Crystal & Symmetry & System & Theory & Remark & Result \\
\hline
Pt2SeS & P4/mmm & - & BEEF-vdW & - & calculated band gap 0.00 eV \\
SrAgCu2Sb2 & P-3m1 & La substituting for Sr, 1 in 4 & hybrid DFT (HSE06) & - & density of states within about 0.4 eV of the Fermi level 0.340 states/eV per atom \\
PdV5 & #12 & (110) surface plane, 11.4 Å film & DFT (r2SCAN) & - & mean distance to the nearest neighbour 2.454 Å; distance between the film's outermost nuclei 10.14 Å; shortest distance between two atoms 2.282 Å \\
PtTiTe4 & #164 & neutral Te-site vacancy (VTe) (next to 3 Pt), 24-atom cell & rVV10 & - & density of states within about 0.4 eV of the Fermi level 0.629 states/eV per atom \\
BaSe2O5 & #15 & - & r2SCAN+rVV10 & doubtful: it includes the strain energy of another functional's geometry & energy of formation -1.62 eV/atom \\
TlBa2KI6 & #146 & neutral I-site vacancy (VI) (site 1 of 2), 30-atom cell, from the pure elements & r2SCAN+D3(BJ) & doubtful: it includes the strain energy of another functional's geometry & defect formation energy 3.89 eV \\
Ru2Ba3O7 & #139 & - & DFT (r2SCAN) & - & density of states within about 0.4 eV of the Fermi level 0.288 states/eV per atom; spin polarisation near the Fermi level -73.32 %; largest spin moment on one atom 1.251 μB \\
Sn2Pt3SeS9 & #8 & nanosheet, 2 layers & MACE-MPA-0+D3(BJ) (machine-learned potential) & - & cleavage energy 0.52 J/m2 \\
Ca3Ru4Ge4 & I-43m & neutral Ge-on-Ca antisite, 44-atom cell & DFT (r2SCAN) & - & mean outward shift of the defect site's first shell of neighbours -0.115 Å; largest shift of a host atom 0.316 Å \\
Al8CoSc2 & #123 & Ti atom occupying a Sc lattice site (TiSc), 1 in 8 & optB86b-vdW & - & density of states within about 0.4 eV of the Fermi level 0.341 states/eV per atom \\
In8AuCu3 & #89 & - & DFT (PBEsol) & - & density of states within about 0.4 eV of the Fermi level 0.342 states/eV per atom; highest zone-centre vibration of the computed cell 179.5 cm⁻¹; energy of mixing from AuIn2 and CuIn2 in the I4/mcm structure -4.192 meV/atom \\
Ba4PdCuZn2 & P-6m2 & Ga substituting for Zn (next to 3 Pd), 1 in 8 & DFT (r2SCAN) & - & lattice constant a 4.528 Å; lattice constant c 17.19 Å; mean distance from the doped site to its 3 nearest neighbours 2.598 Å; change in volume per atom 0.285 % \\